DFT results

r²SCANh gives GaBi<sub>3</sub>O<sub>6</sub> (Cmc2<sub>1</sub>) a high-frequency dielectric constant ε<sub>∞</sub> of 5.15, a wavenumber of the lowest optical phonon at the Γ point of -88 cm⁻¹ and a max. Gamma-point phonon frequency (incl. LO/TO splitting) of 708 cm⁻¹.
Boltzmann equation in r²SCAN, with Ba's mass set to 87.6 predicts that beta-K2SO4-type Ba<sub>2</sub>SiO<sub>4</sub> (temperature: 300, mass of: Ba, mass: 87.6) has a κ<sub>l</sub>,avg (300 K, BTE, r2SCAN, mass of one element modified) of 1.32 W/m-K, a largest eigenvalue of κ<sub>lat</sub> (r2SCAN, phonon BTE, T = 300 K, one element's mass altered) of 1.46 W/m-K, a smallest principal component of the lattice thermal conductivity tensor at room temperature from the Boltzmann transport equation with r²SCAN and a modified mass for one element of 1.16 W/m-K, a κ<sub>L</sub>,max/κ<sub>L</sub>,min at room temperature (r²SCAN, BTE, mass of one element modified) of 1.25, an isotopically pure average lattice thermal conductivity at room temperature (r2SCAN, BTE, one element's mass changed) of 1.33 W/m-K and a mean relative phonon linewidth at room temperature (BTE, r2SCAN, one element's mass changed) of 4.65 %.
Boltzmann equation in r²SCAN, with Mn's mass set to 192.2 gives MnAc<sub>2</sub>O<sub>5</sub> (Pnma) (temperature: 300, mass of: Mn, mass: 192.2) (remark: without scattering by spins) a r2SCAN lattice thermal conductivity κ<sub>lat</sub> in the b direction at room temperature from the Boltzmann transport equation with one element's mass altered of 2.43 W/m-K and a lattice thermal conductivity along the c axis at room temperature (BTE, r2SCAN, one element's mass modified) of 1.27 W/m-K.
DFT-r2SCAN predicts that Pt<sub>8</sub>Co<sub>3</sub> (C2/m) has a K<sub>0</sub> of 237 GPa.
r²SCAN+rVV10 predicts that ZnHg<sub>2</sub>Te<sub>3</sub> (Imm2) has a K<sub>0</sub> of 46 GPa.
rev-vdW-DF2 predicts that CuHf (P2<sub>1</sub>/m) (spin-restricted) has a V/N of 17 Å^3/atom.
DFT-HSE06 predicts that Nb<sub>2</sub>LiO<sub>5</sub> (Cmcm) has a computed direct band gap of 0.72 eV, a computed electronic band gap E<sub>g</sub> with SOC included of 0.63 eV, a mass per unit volume of 4.54 g/cc and a formation energy with respect to competing phases of 44 meV/atom.
DFT-r2SCAN predicts that PtLu (Pnma) has an E<sub>f</sub> of -1.4 eV/atom. Experiment gives it a formation enthalpy of -236.8 kJ/mol (298 K, high temperature calorimetry).
a photodiode's simulation (drift-diffusion, with HSE06's gap and AMSET on r²SCAN's bands) predicts that Ge<sub>4</sub>SiSe<sub>6</sub> (Cc) has a PD bandwidth of 4.06 GHz, an efficiency-bandwidth product of 4.06 GHz and a saturation photocurrent density of 653.5 A/cm².
DFT-HSE06 gives Sr14Nb6O29 (P1) a computed band gap E<sub>g</sub> of 4.9 eV.
DFT-r2SCAN predicts that the (210) facet of full-Heusler SnTiFe<sub>2</sub> has a work function φ of 3.5 eV.
r²SCAN+rVV10 predicts that Nb<sub>3</sub>InO<sub>9</sub> (P2<sub>1</sub>) has a mass per unit volume of 5.75 g/cc, a formation energy with respect to competing phases of 58 meV/atom and a cohesive energy per atom of 6.44 eV/atom.
DFT-r2SCAN gives the (101) facet of In<sub>4</sub>IrBa (Pmma) a surface energy γ of 0.8 J/m2.
DFT-r2SCAN predicts that Sc2InN (P63/mmc) has a phonon-limited resistivity at room temperature along the most conductive direction (r2SCAN, with any spin-orbit correction) of 15.87 μΩ cm.
DFT-r2SCAN gives CdAu<sub>5</sub>Sr (I-4m2) (spin-restricted) a V/N of 21 Å^3/atom.
DFT-r2SCAN gives GaZn<sub>2</sub>AgSe<sub>4</sub> (I-42m) a K<sub>0</sub> of 62 GPa.
DFT-r2SCAN predicts that HfRb<sub>4</sub>O<sub>4</sub> (P-1) has a mass per unit volume of 4.73 g/cc, a formation energy with respect to competing phases of -73 meV/atom and a cohesive energy per atom of 4.53 eV/atom.
Boltzmann equation in r²SCAN+rVV10 gives CdBaSbF (P4/nmm) an off-diagonal share of the lattice thermal conductivity at room temperature from r2SCAN Boltzmann transport of 3.95 %, an anisotropy factor κ<sub>lat</sub>(max)/κ<sub>lat</sub>(min) at room temperature from the BTE with the r2SCAN meta-GGA of 1.63, a r2SCAN BTE phonon thermal conductivity κ<sub>ph</sub> in the direction of poorest heat conduction at room temperature of 1.77 W/m-K, an average relative linewidth ⟨Γ/ω⟩ at room temperature from the r2SCAN phonon Boltzmann equation of 2.84 % and an average lattice thermal conductivity at room temperature (r2SCAN+rVV10) of 2.5 W/m-K.
DFT-r2SCAN predicts that the (211) facet of HgNa<sub>2</sub>GeTe<sub>4</sub> (I-42m) has a surface energy γ of 0.2 J/m2.
DFT-r2SCAN predicts that Ir<sub>6</sub>SrB<sub>4</sub> (P6/mmm) has an E<sub>f</sub> of -0.4 eV/atom.
G0W0 from r²SCAN (with r²SCAN's spin-orbit coupling added) gives TiNa<sub>2</sub>GeO<sub>5</sub> (P4/nmm) a smallest direct bandgap in single-shot GW (G₀W₀) with spin–orbit effects of 6.56 eV and a lowest direct bandgap relative to the fundamental bandgap (one-shot GW with spin-orbit interaction) of 0.18 eV.
r²SCAN+U predicts that Mn<sub>9</sub>Cu<sub>6</sub>O<sub>20</sub> (P-1) (remark: the magnetic order is undecided) has a largest local moment of 3.44 μB, a net magnetization of 0.93 T and a ferromagnetic stabilization energy relative to the lowest competing magnetic order of -10 meV per magnetic atom.
a thermal average over PBEsol's bands (fitted to HSE06's) predicts that BaSi<sub>7</sub>P<sub>10</sub> (P1) has a HSE06 conductivity effective mass of electrons of 0.379 m₀.
AMSET without the carriers' screening of phonons (r²SCAN's bands fitted to HSE06's, with spin-orbit coupling) predicts that NaSbI<sub>4</sub> (P2/c) (temperature: 600, bands: hse06, carriers: holes, doping: 19) has a thermoelectric power from AMSET for 10¹⁹ holes/cm³ at 600 K of 487 uV/K, an AMSET power factor S²σ at optimal hole doping at 600 K of 1.8 μW/(cm K²), a (S²σ)_max for hole doping along the highest-PF axis (AMSET, T = 600 K) of 2.8 μW/(cm K²), an AMSET peak σS² along the most favorable axis divided by σS² along the least favorable axis at equal p-type doping and 600 K of 2.4 and a peak p-type ZT at 600 K with an assumed lattice thermal conductivity of 0.10.